DFT results

formula; system; theory; remark; vacuum work function [eV]
Ge2 S4 Se3 Sn2 Te1; 2D sheet, ε_biax = -1.6% in plane; DFT-LDA; doubtful; 5.58
Mo1 Se4 Sn1; 2D sheet; DFT (PBEsol); -; 5.37
Mo2 Nb1 S4 Se1 Te1; 2D sheet; DFT (PBEsol); doubtful; 5.18
NbWSe4; sheet, +1.5% biaxial strain in its plane; DFT (PBE); -; 5.39